Ni at the (10-12)[1-210] symmetric tilt grain boundary in hcp Ru, substituting for Ru, 1.46 solute atoms per nm²; DFT (r2SCAN); minimum Ni-Ru distance: 2.50 Å; q_Bader(Ni solute): -0.02 e; expansion normal to the boundary relative to the clean boundary: -0.05 Å